First-principles data

| crystal | space group | theory | remark | result |
|---|---|---|---|---|
| RbAtCl₄ | I4/mcm, tetragonal | r2SCAN+rVV10 | - | V/N 34 Å^3/atom |
| Zr3TiZn2 | P4/mmm | r2SCAN meta-GGA | metallic, and in good metals electrons carry most of the heat | B/G 2.95; longitudinal sound velocity 4.84 km s⁻¹; speed of sound (transverse waves) 2.34 km s⁻¹; average sound velocity 2.63 km s⁻¹; characteristic Debye temperature Θ 292 K; lower limit of lattice thermal conductivity 0.74 W m⁻¹ K⁻¹ |
| YScAgAl | F4̄3m, cubic | r2SCAN meta-GGA | - | V/N 22 Å^3/atom |
| Sr₂MgIn₂ | C2/m, monoclinic | r2SCAN meta-GGA | - | average Sr Bader charge 1.31 e; average Mg Bader charge 1.13 e; average In Bader charge -1.87 e |